Simulation summary

* hexagonal WSi2 [P6_222, no. 180], (10-11) face, a half-occupied layer of Si termination above Si: r2SCAN meta-GGA work function φ 4.85 eV [experiment: WSi2 (I4/mmm): work function 4.62 eV]
* HfRh4Zn2Ga [P4/mmm, no. 123], (001) face, 2 Rh termination above HfZn: r2SCAN meta-GGA work function φ 4.26 eV
* AgPtGaO4 [Imma, no. 74], (101) face, Ga termination above Ag: r2SCAN meta-GGA work function φ 5.37 eV
* Ag2Mn3V3O12 [C2/c, no. 15], (110) face, a half-occupied layer of Ag termination above 2 O: r2SCAN meta-GGA work function φ 5.32 eV
* Li2AuSn2 [I4_1/amd, no. 141], (103) face, Li termination above Li and AuSn2: r2SCAN meta-GGA work function φ 3.75 eV
* ordered La3PTe1.5S0.5 [C2/m, no. 12], (11-2) face, 3 La termination above P2Te3S: r²SCAN+rVV10 work function φ 2.72 eV
* Mn3Co20B6 [Fm-3m], (110) surface, ending in Mn3Co6B2 over Co: r2SCAN meta-GGA work function φ 4.36 eV
* WC-type MoP, (10-10) face, P termination above Mo: r2SCAN meta-GGA work function φ 5.38 eV
* HfGeS [P4/nmm, no. 129], (100) face, HfGeS termination above HfGeS: r2SCAN meta-GGA work function φ 4.44 eV
* Zr2TiAg [P4/mmm], (100) surface, ending in half a plane of TiAg over 2 Zr: r2SCAN meta-GGA work function φ 3.65 eV
* YMn8Fe4 [Cm, no. 8], (001) face, 2 Mn termination above 2 Mn and 2 Fe: r2SCAN meta-GGA work function φ 3.70 eV
* Sr2CoAuN [P4/mmm, no. 123], (100) face, SrCoN termination above SrAu: r2SCAN meta-GGA work function φ 2.61 eV
* Y5Ge3C [P6_3/mcm, no. 193], (10-12) face, a half-occupied layer of C termination above Ge: r2SCAN meta-GGA work function φ 3.33 eV
* La6N3SeS2 [C2/m, no. 12], (100) face, La termination above NS: r2SCAN meta-GGA work function φ 1.85 eV
* LaNiRuSi2 [I-4m2, no. 119], (101) face, Si termination above Ni: r2SCAN meta-GGA work function φ 4.57 eV
* AlZr4N3 [P6_3/mmc, no. 194], (10-11) face, Al termination above Zr, Zr, N, ZrN, Al (out of AlZr), N, Zr (out of AlZr), Zr, Zr (out of ZrN), Zr, N, N, N and ZrN: r2SCAN meta-GGA work function φ 3.15 eV